DFT results

With linear response in r2SCAN, we obtain for La3Pt4Zn4 (#71) an electron-phonon coupling strength of 0.47.